monoclinic C18H16FNO (P2_1, no. 4) was studied in r²SCAN+rVV10, where its mean Bader atomic volume of carbon equals 10.1 Å³, its mean Bader atomic volume of hydrogen equals 6.6 Å³, its mean Bader atomic volume of oxygen equals 12.4 Å³, its mean Bader atomic volume of nitrogen equals 11.4 Å³ and its mean Bader atomic volume of fluorine equals 16.5 Å³.